DFT results

Calculations on RbKMn2Cl6 (Cmmm) with BLYP yield a maximum site-projected spin moment of 4.571 μ_B and an excess enthalpy over a mechanical mixture of P4/mbm KMnCl3 and P4/mbm RbMnCl3 of 2.398 meV atom⁻¹. With DFT (PBEsol), we obtain for the (110) facet of Sc3CoZn2 (P4/mmm) (9.0 Å film) (remark: doubtful) a maximum site-projected spin moment of 0.000 μ_B.